Computed values

Y-substituted polar orthorhombic Hf₀.₅Zr₀.₅O₂ with Y on 6.25% of cation sites and 1.56% of the O sites vacant to compensate it, (001) film at -1% biaxial strain, one quasi-random Hf15Zr15Y2O63 cell, uniform polarization reversal through the tetragonal structure by DFT-LDA (remark: not checked against measurements) -> ferroelectric switching barrier 37.5 meV per formula unit, end-point energy difference of the switching path (final minus initial) at fixed dopant arrangement 15.7 meV per formula unit, switched charge density along c divided by two (Ps) 53.2 μC/cm2